Calculated properties

Dy3InSe2 (space group Immm) | r2SCAN+rVV10 | energy cost of the most favourable interchange of two atoms of different species: 5.78 eV
LaY2Ge4 (space group Immm) | r²SCAN | bulk modulus: 76 GPa
HfW2 (space group I4/mmm), (101) surface | r²SCAN | surface formation energy: 2.87 J m⁻²
Sc3AsTe3(001) surface (space group P21/m) | RPBE | RPBE E_ads(H2O, molecular): -0.52 eV
NaTbO2 (space group I41/amd) | r²SCAN | mean atomic volume: 13.7 Å3/atom
Sc5Te3 (space group P63/mcm) | a learned potential, on slabs that it relaxed and DFT didn't | area-weighted surface energy of the Wulff shape (MLIP-relaxed slabs, no DFT relaxation): 0.896 J m⁻² | surface area share of the dominant form in the equilibrium morphology (slabs relaxed by ML potential, not DFT): 34 % | flatness of the equilibrium crystal shape from slabs relaxed with a machine-learning potential rather than DFT: 1 | equilibrium morphology elongation (slabs optimised with an ML potential, not with DFT): 1.05 | Wulff shape sphericity (MLIP-relaxed slabs, no DFT relaxation): 0.96
ZnCoSi2O6 (space group C2/c) | HSE06 | formation energy from the elements: -2.36 eV atom⁻¹
Au5InSi (space group P4/mmm) | r²SCAN | crystallographic density D_x: 14.75 g/cm3 | energy relative to competing phases: 27 meV/atom | cohesive energy of the solid: 3.52 eV atom⁻¹ | DOS(E_F): 0.29 per eV per atom
YPd2Ga (space group Pnma) | r²SCAN | crystallographic density D_x: 8.47 g/cm3 | energy relative to competing phases: -14 meV/atom | cohesive energy of the solid: 4.71 eV atom⁻¹ | DOS(E_F): 0.57 per eV per atom
Cd2GeS4 (space group I-42m) | HSE06 | calculated E_g: 3.03 eV
Ge2Te3 (space group R-3m) | r2SCAN+rVV10 | bulk modulus: 34 GPa
Ba2GeN (space group Pnma) | r2SCAN+rVV10 (remark: the magnetic order is undecided) | maximum atomic magnetic moment μ_max: 0.07 μ_B | saturation magnetic polarisation J_s: 0.04 T | magnitude of the spin polarisation P at the Fermi energy: 20 %
SrV4O10 (space group P-1) | HSE06 (remark: the magnetic order is undecided) | total magnetic moment per atom: 0.13 μB/atom
TiCr3Ge2C2 (space group P3m1) | r²SCAN | modulus of rigidity (G): 93 GPa | E-modulus: 215 GPa
RbHf2Se6 (space group Immm), (011) surface | r²SCAN | surface formation energy: 0.20 J m⁻²
Fe2RhB2(111) surface (space group P4/mbm) | r²SCAN | surface formation energy: 2.27 J m⁻²